First-principles data

formula  symmetry  theory  weak magnetic polarization (μ0M) [mT]
FeTaO4 (iron(III) tantalate)  I4_1md  r2SCAN+U  0